DFT results

Compound; Symmetry; System; Method; Work function Φ [eV]; experiment
(0001) hcp Co surface; -; -; DFT (r2SCAN); 5.00; work function = 5.2 eV (single crystal, (0001) face, angle-resolved photoemission)
(112) NdCd6 surface; P4/mmm; -; DFT (r2SCAN); 3.62; -
YCu2Sn2; P4/nmm; (112) surface; DFT (r2SCAN); 4.27; -
(012) Y2Ga surface; Pnma; -; r2SCAN+rVV10; 3.24; -
(310) A15 Nb3Al surface; Pm-3n; -; DFT (r2SCAN); 4.01; -
(100) Zr2Co surface; I4/mcm; -; DFT (r2SCAN); 3.68; -
Ti3Si; P42/n; (231) surface; DFT (PBEsol); 4.01; -
(10-1) Sc5TiN6 surface; C2/m; -; DFT (r2SCAN); 2.55; -